DFT results

- In2 Zn1 (Cmmm), on the lattice of MgIn2: DFT (PBEsol) density of states within about 0.2 eV of the Fermi energy 0.428 states/eV per atom, free-carrier plasma energy averaged over all directions 10.07 eV, direction-averaged ρλ 7.061 10⁻¹⁶ Ω m²
- Ba1 Si2 (P6/mmm): BEEF-vdW density of states within about 0.2 eV of the Fermi energy 0.629 states/eV per atom, average Fermi velocity 5.442 10⁵ m/s
- In3 Nb1 (I4/mmm): BEEF-vdW density of states within about 0.2 eV of the Fermi energy 0.230 states/eV per atom, average Fermi velocity 2.688 10⁵ m/s
- Au2 In1 Sb1 (Pm), +1.5% uniaxial strain along [010]: DFT-LDA density of states within about 0.2 eV of the Fermi energy 0.404 states/eV per atom, average Fermi velocity 9.025 10⁵ m/s
- Al4 Ni5 Si1 (P4/mmm): r2SCAN meta-GGA density of states within about 0.2 eV of the Fermi energy 0.375 states/eV per atom
- As1 Co1 Te1 (Pmn2$_1$), on the lattice of IrAsTe: r2SCAN meta-GGA density of states within about 0.2 eV of the Fermi energy 0.166 states/eV per atom
- ZrSi2Ge (I4/mmm), on the lattice of ZrGa2Ge: HSEsol density of states within about 0.2 eV of the Fermi energy 0.471 states/eV per atom, average Fermi velocity 6.169 10⁵ m/s
- As3 In4 N1 (P3m1), at 4.5 GPa: HISS density of states within about 0.2 eV of the Fermi energy 0.030 states/eV per atom